* amorphous In0.75Zn0.19Sn0.06Ox: r2SCAN+rVV10 (remark: a learned potential made the glass) harmonic phonon specific heat at 100 K 0.173 J g⁻¹ K⁻¹, harmonic phonon specific heat at 150 K 0.249 J g⁻¹ K⁻¹, harmonic phonon specific heat at 200 K 0.307 J g⁻¹ K⁻¹, harmonic phonon specific heat at 250 K 0.348 J g⁻¹ K⁻¹, harmonic phonon specific heat at 300 K 0.377 J g⁻¹ K⁻¹, harmonic phonon specific heat at 400 K 0.412 J g⁻¹ K⁻¹